DFT results

With r²SCAN, we obtain for LuCu4Al8 [#139] a degree of current spin polarization (negative when minority-spin dominated) of 0.00 %, a smallest principal plasma frequency of 4.43 eV, a plasma frequency maximized over polarization directions of 4.61 eV, a product of bulk resistivity and electron mean free path of 17.2 10⁻¹⁶ Ω m², a minimum ρλ over the transport axes of 15.9 10⁻¹⁶ Ω m² and a resistivity × electron MFP, worst axis of 17.8 10⁻¹⁶ Ω m². Calculations on Co4Al3Si [Im-3m] with r²SCAN yield a degree of current spin polarization (negative when minority-spin dominated) of 0.00 %, a smallest principal plasma frequency of 4.51 eV, a plasma frequency maximized over polarization directions of 4.51 eV, a product of bulk resistivity and electron mean free path of 15.6 10⁻¹⁶ Ω m², a minimum ρλ over the transport axes of 15.6 10⁻¹⁶ Ω m² and a resistivity × electron MFP, worst axis of 15.6 10⁻¹⁶ Ω m². Calculations on Ir3Al4 [#166] with r²SCAN yield a degree of current spin polarization (negative when minority-spin dominated) of 0.00 %, a smallest principal plasma frequency of 3.51 eV, a plasma frequency maximized over polarization directions of 5.87 eV, a product of bulk resistivity and electron mean free path of 11.8 10⁻¹⁶ Ω m², a minimum ρλ over the transport axes of 9.5 10⁻¹⁶ Ω m² and a resistivity × electron MFP, worst axis of 23.6 10⁻¹⁶ Ω m². Calculations on HfIrSn [#189] with r²SCAN yield a degree of current spin polarization (negative when minority-spin dominated) of 0.00 %, a smallest principal plasma frequency of 0.84 eV, a plasma frequency maximized over polarization directions of 5.00 eV, a product of bulk resistivity and electron mean free path of 36.5 10⁻¹⁶ Ω m², a minimum ρλ over the transport axes of 13.3 10⁻¹⁶ Ω m² and a resistivity × electron MFP, worst axis of 297.3 10⁻¹⁶ Ω m². Calculations on NbFeAl [#38] with r²SCAN yield a degree of current spin polarization (negative when minority-spin dominated) of 23 %, a smallest principal plasma frequency of 1.93 eV, a plasma frequency maximized over polarization directions of 2.17 eV, a product of bulk resistivity and electron mean free path of 26.3 10⁻¹⁶ Ω m², a minimum ρλ over the transport axes of 23.6 10⁻¹⁶ Ω m² and a resistivity × electron MFP, worst axis of 28.0 10⁻¹⁶ Ω m². Calculations on CeCu3Al2 [#65] with r²SCAN yield a degree of current spin polarization (negative when minority-spin dominated) of 0.00 %, a smallest principal plasma frequency of 3.47 eV, a plasma frequency maximized over polarization directions of 3.82 eV, a product of bulk resistivity and electron mean free path of 15.5 10⁻¹⁶ Ω m², a minimum ρλ over the transport axes of 14.7 10⁻¹⁶ Ω m² and a resistivity × electron MFP, worst axis of 16.8 10⁻¹⁶ Ω m². Calculations on ZrCr2Al20 [Fd-3m] with r²SCAN yield a degree of current spin polarization (negative when minority-spin dominated) of -15 %, a smallest principal plasma frequency of 2.90 eV, a plasma frequency maximized over polarization directions of 2.90 eV, a product of bulk resistivity and electron mean free path of 23.6 10⁻¹⁶ Ω m², a minimum ρλ over the transport axes of 23.6 10⁻¹⁶ Ω m² and a resistivity × electron MFP, worst axis of 23.6 10⁻¹⁶ Ω m². With r²SCAN, we obtain for LaRh6AlGe3 [#187] a degree of current spin polarization (negative when minority-spin dominated) of 0.00 %, a smallest principal plasma frequency of 2.84 eV, a plasma frequency maximized over polarization directions of 3.42 eV, a product of bulk resistivity and electron mean free path of 22.2 10⁻¹⁶ Ω m², a minimum ρλ over the transport axes of 17.9 10⁻¹⁶ Ω m² and a resistivity × electron MFP, worst axis of 25.1 10⁻¹⁶ Ω m². With r²SCAN, we obtain for Co2Al5 [#194] a degree of current spin polarization (negative when minority-spin dominated) of 0.00 %, a smallest principal plasma frequency of 1.77 eV, a plasma frequency maximized over polarization directions of 2.47 eV, a product of bulk resistivity and electron mean free path of 46.3 10⁻¹⁶ Ω m², a minimum ρλ over the transport axes of 39.9 10⁻¹⁶ Ω m² and a resistivity × electron MFP, worst axis of 67.8 10⁻¹⁶ Ω m². Calculations on SrCdAl3 [I-4m2] with r²SCAN yield a degree of current spin polarization (negative when minority-spin dominated) of 0.00 %, a smallest principal plasma frequency of 2.97 eV, a plasma frequency maximized over polarization directions of 5.10 eV, a product of bulk resistivity and electron mean free path of 23.1 10⁻¹⁶ Ω m², a minimum ρλ over the transport axes of 18.8 10⁻¹⁶ Ω m² and a resistivity × electron MFP, worst axis of 43.2 10⁻¹⁶ Ω m². Calculations on Ni2TiIn [#225] with r²SCAN yield a degree of current spin polarization (negative when minority-spin dominated) of 0.00 %, a smallest principal plasma frequency of 3.96 eV, a plasma frequency maximized over polarization directions of 3.96 eV, a product of bulk resistivity and electron mean free path of 10.3 10⁻¹⁶ Ω m², a minimum ρλ over the transport axes of 10.3 10⁻¹⁶ Ω m² and a resistivity × electron MFP, worst axis of 10.3 10⁻¹⁶ Ω m². Calculations on Sc5Rh4Ag [P4/mmm] with r²SCAN yield a degree of current spin polarization (negative when minority-spin dominated) of 0.00 %, a smallest principal plasma frequency of 4.09 eV, a plasma frequency maximized over polarization directions of 4.32 eV, a product of bulk resistivity and electron mean free path of 16.8 10⁻¹⁶ Ω m², a minimum ρλ over the transport axes of 16.7 10⁻¹⁶ Ω m² and a resistivity × electron MFP, worst axis of 16.8 10⁻¹⁶ Ω m².